DFT results

ordered Zr0.5Ti0.5O2 [Pmc21]; revPBE0; onset of strong absorption (10 per μm): 5.619 eV; reflectance at 589 nm: 12.27 %; refractive index at 589 nm: 2.078; extinction coefficient at 589 nm: 0.000; refractive index at 193 nm: 2.504; extinction coefficient at 193 nm: 1.144; vs lab value: Zr0.5Ti0.5O2 (Pbcn): refractive index = 2.2 (film, at 500 nm)
(100) Hf2PtAu surface [P21/m], d_slab = 10.2 Å; hybrid DFT (HSE06) (remark: doubtful: it includes the strain energy of another functional's geometry); surface energy: 1.73 J/m2
PtCu4, (001) slab, t ≈ 7 Å, outermost Cu atoms replaced with Co; HSEsol; net magnetic moment: 0.92 μB/atom
InGa5AlSb7 [Cm], neutral Al interstitial, 42-atom cell, chemical potentials of the pure elements; DFT (r2SCAN) (remark: doubtful); formation energy: 1.87 eV
Ru2CuZn9 [P4/mmm], neutral Ru-on-Zn antisite (site 3 of 4), 48-atom cell, from the pure elements; PET-MAD-S 1.6 (machine-learned potential); formation energy: 1.06 eV
(001) CrAu8Ag2 surface [P-1], d_slab = 15.1 Å; DFT (r2SCAN) (remark: not the ground state); work function: 4.83 eV
(110) K3CrH6 surface [Fm-3m], d_slab = 11.9 Å; DFT (r2SCAN); surface energy: 0.39 J/m2
Zr6TeSe5 [P-62m]; PET-OMat-S (machine-learned potential); bulk modulus: 113 GPa
Nb8Rh [I4/mmm]; r²SCAN+rVV10; volume: 17.3 Å³/atom
Ba2FeGe2O7 [P-421m], Ga substituting for Ge, 1 in 8; DFT (PBEsol); net spin moment of the cell: 17 μB; largest spin moment on one atom: 3.413 μB
HP2-silicon disulfide [P21/c], Au replacing Si (site 3 of 3), 1 of 12 replaced; hybrid DFT (HSE06); lattice constant a: 7.692 Å; lattice constant b: 7.942 Å; lattice constant c: 15.49 Å; change in volume per atom: 10.97 %
InAl2NP2 [Imm2], neutral vacancy on the Al sublattice, 30-atom cell, chemical potentials of the pure elements; DFT (PBEsol); formation energy: 5.55 eV